First-principles data

HSE06 hybrid DFT predicts that Ru on Al's site in α-Al2O3 (space group R-3c) (charge +1, spin 1, about C1 symmetry, nucleus: O with 3 Al at 1.89 to 2.06 Å and 1 Ru at 1.98 Å, 1.98 Å from the atom with the most spin) has a p-orbital spin population in the atom's PAW sphere of 0.033 electrons. HSE06 hybrid DFT gives a Li interstitial defect complexed with an In atom occupying a Hf lattice site in monoclinic HfO2 (charge +1, spin 1/2, about C1 symmetry, nucleus: O with 2 Hf at 2.07 to 2.11 Å, 1 In at 2.28 Å and 1 O at 2.33 Å, 2.33 Å from the atom with the most spin) a p-orbital spin population in the atom's PAW sphere of 0.373 electrons.